First-principles data

| Formula | Space group | System | Functional | Remark | Bader charge of the K atom in charge state +1 [e] |
|---|---|---|---|---|---|
| Al7BN8 | Cm | interstitial K, an ordered alloy | DFT-r2SCAN | may be far off, from a poor partition | 0.68 |